DFT results

At the HSE06 on r2SCAN geometries level, an In atom (bonded to 5 O; to 6 O without the defect; 3.11 Å from the defect) at interstitial H (charge +1; as a hydroxyl; nearest metals In at 2.6 Å, In at 2.7 Å, Zn at 2.8 Å, Zn at 3.0 Å and In at 3.1 Å) in a-InGaZnO4 (low density, 5.53 g/cc) (remark: such values missed their lab check, which had only other elements; a learned potential made the glass) shows a QCC C_Q for In-115 of 259 MHz.